{"compound": "α-quartz SiO2(0001) surface at a geminal hydroxyl coverage of 9.7 nm⁻²", "system": "N atom (in C11H25HfN3; bonded to H, 2 C and Hf; donating an H bond to O; N-C 1.47 to 1.48 Å, N-Hf 2.31 Å) of reacted HfCp(NMe2)3 (turned into C11H25HfN3 (with H2 from the slab, on O)), adsorbed at a surface density of 0.70 × 10¹⁴ per cm²", "method": "HSE06 ΔSCF on r2SCAN+rVV10 geometries", "remark": "not checked against measurements; other products may be lower", "XPS N 1s chemical shift referenced to N bonded to 2 C and one Hf in gaseous tris(dimethylamido)cyclopentadienylhafnium [eV]": 2.75}